Calculated properties

CW (P-6m2), interstitial ruthenium (Ru(i)) diffusion by r²SCAN (remark: not checked against measurements) → migration barrier within the (001) plane 0.90 eV, upper limit on the migration energy for diffusion in all three dimensions 3.53 eV, solution energy at the highest saddle point, relative to bulk Ru 11.84 eV
TiSi2 (Fddd), In migration by the interstitial mechanism, axes a < b < c by PBEsol on r2SCAN geometries (remark: not checked against measurements) → diffusion barrier along [10-1] 1.61 eV, E_m (3D) 1.63 eV, solution energy at the highest saddle point, relative to bulk In 5.62 eV
Al3Sc (Pm-3m), In migration by the vacancy mechanism, on Al's site, paired with a vacancy of Al by RPBE on r2SCAN geometries (remark: not checked against measurements; activation energies built on it missed their lab check) → E_m (3D) 0.99 eV, peak energy of the highest impurity–vacancy exchange step, measured from the most strongly bound impurity–vacancy pair 0.72 eV
HfSiO4 (I41/amd), P migration by the interstitial mechanism, path: the lowest for long-range travel along one line, charge -1 by r²SCAN (remark: not checked against measurements) → migration energy 0.98 eV, activation volume for migration (positive when the barrier increases with pressure) -0.5 Å³, strain derivative of the migration barrier for biaxial strain in the (001) plane (tensile positive) -73 meV/%, min. dE_m/dε over orientations (uniaxial stress ∥ [100], tensile ε > 0) -95 meV/%, highest change in migration barrier per unit tensile strain over all orientations, uniaxial stress along [100] 26 meV/%
Zr (P6_3/mmc), silver diffusing by the vacancy mechanism, substitutional on the Zr site, paired with V_Zr by r²SCAN (remark: not checked against measurements) → migration barrier within the (001) plane 0.86 eV, upper limit on the migration energy for diffusion in all three dimensions 0.98 eV, peak energy of the highest impurity–vacancy exchange step, measured from the most strongly bound impurity–vacancy pair 0.86 eV, vacancy–solute binding energy, positive for attraction 0.10 eV
the Al vacancy on Al/Lu-terminated C15 Al2Lu(110), ideal cut, lowest-energy termination by GGA-PBEsol (remark: the same calculation in r2SCAN missed its lab check on pure metals' adatoms; its lowest form is Al vacancy plus Al on Lu's site plus Lu on Al's site; this ideal face wouldn't be stable in equilibrium) → activation energy for migration along [-110] 0.87 eV, E_f + E_m, diffusion ∥ [-110], stoichiometric, 300 °C 1.70 eV, ΔE_mig (∥ [-110], relative to lowest metastable state on path) 0.80 eV
CMo (P-6m2), cobalt diffusing by the vacancy mechanism, substitutional on the C site, paired with V_C by PBEsol on r2SCAN geometries (remark: not checked against measurements; activation energies built on it missed their lab check) → diffusion barrier along [110] 2.37 eV, upper-bound migration barrier for diffusion in the (001) plane 2.44 eV, upper limit on the migration energy for diffusion in all three dimensions 4.07 eV, peak energy of the highest impurity–vacancy exchange step, measured from the most strongly bound impurity–vacancy pair 2.37 eV
monoclinic HfO2, interstitial calcium (Ca(i)) diffusion, path: the lowest for long-range travel within one plane, charge +2 by GGA-PBEsol (remark: not checked against measurements) → migration energy 2.27 eV